Simulation summary

## m-HfO2, Os_{Hf}, charge -1, spin 1/2, about C1 symmetry, nucleus: Hf with 7 O at 2.05 to 2.23 Å, 3.16 Å from the atom with the most spin
HSE06 results
remark: hardly checked against measurements for such a metal; the isotropic part lacks core polarization
hafnium-177 hyperfine interaction tensor eigenvalue closest to zero: 17.7 MHz
¹⁷⁷Hf principal hyperfine coupling constant (middle by magnitude): 18.5 MHz
hafnium-177 hyperfine interaction tensor eigenvalue farthest from zero: 19.4 MHz